Calculated properties

Compound & Symmetry & Case & Theory & Result \\
\hline
TiNb$_{5}$(100) surface & Cmmm, no. 65 & thickness t = 6.9 Å & HSE06 & work function Φ 4.73 eV \\
Be$_{2}$CdSe$_{3}$ & Fdd2, no. 43 & - & r²SCAN & cell parameter a 7.824 Å; lattice parameter b 23.39 Å; lattice parameter c 10.78 Å \\
AgTl$_{2}$AsSe$_{4}$ & P1, no. 1 & $\mathrm{Pb_{Ag}}$, site fraction 1/4 & r2SCAN+rVV10 & substitution energy -0.02 eV \\
Rh$_{2}$Al$_{5}$ & P6$_{3}$/mmc, no. 194 & $\mathrm{Si_{Al}}$ (next to 8 Al and 4 Rh), site fraction 1/20 & PBEsol & electronic density of states near the Fermi level (within about 0.4 eV) 0.225 states/eV per atom \\
CaPd4P2 & P42/mnm & (001) surface, 5.5 Å film & r²SCAN & work function Φ 3.95 eV \\
Sr$_{2}$ZrAlO$_{6}$ & Fm$\bar{3}$m, no. 225 & $\mathrm{Ti_{Zr}}$, site fraction 1/4 & PBEsol & electronic density of states near the Fermi level (within about 0.4 eV) 0.483 states/eV per atom; spin polarization near E$_{F}$ -4.79 %; max. atomic spin moment m$_{s}$ 0.039 Bohr magnetons \\
TaMoWAl & I4/mmm, no. 139 & - & HSEsol & bulk modulus B 216 GPa \\
YPt$_{5}$As & P4/mmm, no. 123 & $\mathrm{Pt_{As}}^{×}$, 28-atom supercell, referenced to the pure elements & PBEsol & defect formation enthalpy ΔH$_{f}$ 2.01 eV \\
Hf$_{2}$TaAu & P4/mmm, no. 123 & $\mathrm{V_{Ta}}^{×}$, 32-atom supercell & r²SCAN & avg. 1NN radial relaxation around the defect (+ outward, − inward) -0.141 Å; maximum atomic displacement in the host lattice 0.213 Å \\
NbCrN & P4/nmm, no. 129 & $\mathrm{V_{Nb}}^{×}$, 24-atom supercell & HSE12s & electronic density of states near the Fermi level (within about 0.4 eV) 0.297 states/eV per atom \\
CuAg$_{3}$Cd$_{2}$Ge$_{2}$Te$_{8}$ & C2, no. 5 & - & r²SCAN & enthalpy of mixing ΔH$_{mix}$ from the I$\bar{4}$2m end members Cu$_{2}$CdGeTe$_{4}$ and Ag$_{2}$CdGeTe$_{4}$ 2.623 meV/atom \\
VSe & Cmcm, no. 63 & - & GW (G0W0@HSE06) & calculated largest eigenvalue gap in the neighborhood of the Fermi level 2.660 eV; calculated HOMO-LUMO energy gap ΔE$_{HL}$ 2.660 eV \\
LaIr$_{3}$Zn$_{2}$ & P6/mmm, no. 191 & $\mathrm{V_{Ir}}^{×}$, 36-atom supercell, referenced to the pure elements & r²SCAN & defect formation enthalpy ΔH$_{f}$ 1.16 eV \\
Co$_{5}$Pd(110) surface & P4/mmm, no. 123 & thickness t = 5.4 Å & r²SCAN & work function Φ 4.58 eV \\
Ti5In2Bi & Fmmm & - & HSE06 & calculated energy gap 0.00 eV \\
MgZrRhIn & F$\bar{4}$3m, no. 216 & - & LDA+SOC & volume 17.1 Å³ per atom \\